When AuNi<sub>2</sub>InSn<sub>4</sub> (P-3m1, #164) (biaxially strained by +1% in the (11-20) plane, cell otherwise fixed) is calculated with optB88-vdW, the electronic density of states near the Fermi level (within about 0.2 eV) is 0.436 states/eV per atom.

We ran hybrid DFT (HSE06) on Ba<sub>3</sub>Sr<sub>2</sub>Nb<sub>4</sub>O<sub>15</sub> (P3m1, #156) and found that its theoretical minimum direct band gap is 4.235 eV.

We ran DFT (r2SCAN) on ordered K<sub>0.5</sub>Li<sub>0.5</sub>Sn<sub>2</sub>Cl<sub>5</sub> (I422, #97) (under 1.5 GPa) (remark: doubtful: the result may have an error that comes from the set-up or the analysis) and found that its m<sub>e</sub>* is 0.51 mₑ.

We ran hybrid DFT (HSE06) on TiNb<sub>5</sub>Ga<sub>2</sub>C<sub>2</sub> (Amm2, #38) and found that its formation energy per atom is -0.67 eV atom⁻¹.